Computed values

Compound  Symmetry  Functional  Ionisation energy of a hydrogen-like donor [meV]  Donor Bohr radius [Å]  Static relative permittivity ε_r screening a point charge
tetragonal Mg2HgSe3  P-4m2, tetragonal  r2SCAN+rVV10  24.8  27.6  10.6
cubic gold(I) sulfide  Pn-3m, cubic  r2SCAN  76.9  13.4  6.9
melilite-type Y2Be2SiO7  -  r2SCAN  134.2  5.2  10.7
tetragonal Hg3BeTe4  I-42m, tetragonal  r2SCAN+rVV10  1.7  226.8  19.2